DFT results

elementary step Ru(CH3NC(CH3)NCH2)(ads) → Ru(ads) + CH3NC(CH3)NCH2(ads) on the Ru(10-15) surface by optB88-vdW//rev-vdW-DF2 (remark: the same calculation in rev-vdW-DF2 missed its lab check; the barrier may be too low, as DFT didn't follow the whole path) → activation barrier from the adsorbed reactant 0.71 eV
CH3_ad → CH2_ad + H_ad on Mo(110) with a pre-existing CH3 adlayer of density 7.1 nm⁻², lateral cell area: 1.12 nm² by rev-vdW-DF2 (remark: this method missed its lab check on clean surfaces' barriers) → activation barrier from the adsorbed reactant 0.59 eV, energy of the transition state less that on the clean surface, both relative to the gas 0.71 eV
surface reaction CH3NHCCH2_ads → CH2CNHCH2_ads + H_ads on single-crystal Rh(111) by RPBE//rev-vdW-DF2 → activation barrier from the adsorbed reactant 0.79 eV
scission of surface-bound Ir(CH2CHCH2)(CO)2 into surface-bound Ir(CH2CHCH2)(CO) and CO on Ir(211) by RPBE//rev-vdW-DF2 → activation barrier from the adsorbed reactant 0.03 eV